{"compound": "interstitial Rh atom in a-SiOₓ (x = 1.75)", "system": "total cell charge +2, mean over cells of the lowest-energy site", "method": "r2SCAN", "remark": "this method missed its lab check; the glass is a bond-switching model", "d_min(Rh–X), X = any neighbouring atom [Å]": 2.16}
{"compound": "additional rhodium atom in the amorphous Nb2O5 matrix", "system": "total cell charge +2, mean over cells of the lowest-energy site", "method": "r2SCAN", "remark": "this method missed its lab check; a learned potential made the glass", "d_min(Rh–X), X = any neighbouring atom [Å]": 2.00}
{"compound": "extra Rh atom in amorphous SiO2 with one OH group per six Si", "system": "total cell charge 0, mean over cells of the lowest-energy site", "method": "r2SCAN", "remark": "this method missed its lab check; the glass is a bond-switching model", "d_min(Rh–X), X = any neighbouring atom [Å]": 1.53}
{"compound": "additional rhodium atom in the amorphous Y2Si2O7 matrix", "system": "total cell charge +2, mean over cells of the lowest-energy site", "method": "r2SCAN", "remark": "this method missed its lab check; a learned potential made the glass", "d_min(Rh–X), X = any neighbouring atom [Å]": 2.00}